Simulation summary

gaseous InHF, name: fluorohydridoindium | PBE0-D3(BJ)//ωB97X-D3(BJ) (remark: not checked against measurements) | vertical ionisation energy (VIE) 8.79 eV | adiabatic IE 7.72 eV | vertical electron affinity 1.55 eV | adiabatic electron affinity 1.91 eV | vertical detachment energy of the anion 2.12 eV
gaseous Si(SiCl3)Cl, name: chloro(trichlorosilyl)silicon | B2GP-PLYP-D3(BJ)//ωB97X-D3(BJ) | vertical ionisation energy (VIE) 8.89 eV | adiabatic IE 8.41 eV
gaseous (SiH2O)3, name: cyclotrisiloxane | B2GP-PLYP-D3(BJ)//ωB97X-D3(BJ) | vertical ionisation energy (VIE) 10.68 eV | adiabatic IE 10.45 eV
gaseous RuH2(CO)4, name: tetracarbonyldihydridoruthenium | ωB97M-V//ωB97X-D3(BJ) (remark: not checked against measurements) | vertical ionisation energy (VIE) 9.68 eV | first adiabatic ionization energy (cation relaxes to a rearranged structure) 8.00 eV | adiabatic electron affinity 0.19 eV | vertical detachment energy of the anion 1.32 eV